Calculated properties

| compound | space group | system | theory | remark | result |
|---|---|---|---|---|---|
| In4Ga4Sb3AsBi4 | R3m | - | GGA-PBEsol | - | average volume per atom 32.6 A^3/atom |
| TaNbCr4 | P63mc | - | GGA-PBEsol | - | average volume per atom 13.5 A^3/atom |
| Mg2C2O3S3 | C2, #5 | N_O (3-fold site), 1 in 9 | GGA-PBEsol | - | total magnetization of the cell 0.999 Bohr magnetons; largest single-site spin moment (m_max) 0.351 Bohr magnetons |
| TiSiC2 | P63mc | - | GGA-PBE | - | lattice parameter along the a axis 3.237 Å; unit-cell edge length c 10.42 Å |
| SnPbGeSiO8 | P2, #3 | - | GGA-PBEsol | - | mass per unit volume 7.278 g/cm^3; average nearest-neighbor distance 1.884 Å; lattice parameter along the a axis 4.495 Å; length of lattice vector b 5.599 Å; unit-cell edge length c 5.029 Å; β angle of the conventional unit cell 91.51 deg |
| Mg2CdZn3O6 (magnesium cadmium zinc oxide) | C2, #5 | - | PBE+D4 | doubtful: it includes the strain energy of another functional's geometry | formation energy -1.76 eV/atom |
| Re2N (rhenium nitride) | P6_3/mmc, #194 | (10-10)-oriented surface, 7.4 Å film | GGA-PBE | - | average nearest-neighbor distance 2.125 Å; film thickness (nucleus to nucleus) 6.929 Å; shortest interatomic distance 2.108 Å |
| SnPt2S6 (tin platinum sulfide) | - | Se_S (next to 1 Pt and 2 Sn) in a sheet, 1 in 18 | HSE03 | - | calculated maximum gap around the Fermi energy 2.079 eV; calculated energy separation between the highest filled and lowest empty states 2.079 eV |
| CsCl-type VMn(110) surface | - | 10.2 Å film | GGA-PBE | doubtful | calculated band gap 0.00 eV |
| 1T-HfS2 | P-3m1, #164 | freestanding sheet, 1 layer | optB88-vdW | - | formation energy -1.71 eV/atom |
| rutile MoO2 | P42/mnm | (001) surface, 4.0 Å film | rVV10 | - | density of states N(E) averaged over approximately EF ± 0.2 eV 0.297 states/eV per atom |
| ZrOSe(001) surface | P2_13, #198 | 11.6 Å film | r²SCAN | - | CBM depth below vacuum 2.89 eV |